With DFT (PBEsol), we obtain for Hg2Zn2STe3 [Pmmm] (on the lattice of Hg2Sn2STe3) a density of states N(E) averaged over approximately E_F ± 0.2 eV of 0.394 states/eV per atom.
Calculations on ordered Y3Ag2Al0.5Ga0.5 [C2/m] (+1.6% biaxial strain parallel to (010)) with DFT-LDA yield a density of states N(E) averaged over approximately E_F ± 0.4 eV of 0.894 states/eV per atom.
With r2SCAN meta-GGA, we obtain for Ti2Cu3 [P4/nmm] ([100], [001] shear strain component = +3.38%) a mean distance to the closest neighbouring atom of 2.540 Å, a shortest Cu nearest-neighbour distance of 2.500 Å and a distance from Cu to its farthest first-shell neighbor of 3.118 Å.
Calculations on TiZnAl [P6_3/mmc] (under uniaxial strain of +2% in the [1-100] direction) with r2SCAN meta-GGA yield a calculated energy gap of 0.0 eV.
Calculations on As4S5 (tetraarsenic pentasulfide) [P2_1/m] with GW (G0W0 from r2SCAN) yield a calculated energy gap of 3.2 eV.
With GW (G0W0 from PBE), we obtain for LaYO3 [P3m1] a calculated energy gap of 5.9 eV.
Calculations on Ti2PtNiSi2 [R3m] (under uniaxial strain of -1.2% in the [11-20] direction) with DFT (PBEsol) yield a median energy of optical excitations of 2.665 eV, a strain energy per atom of 1.538 meV per atom and an applied uniaxial stress (σ > 0 for tension) of -2.541 GPa.
With HSE06+D3, we obtain for MgAl2SnO6 [P-3m1] (under 4.5 GPa pressure) a calculated minimum direct band gap of 1.678 eV and a median energy of optical excitations of 12.91 eV.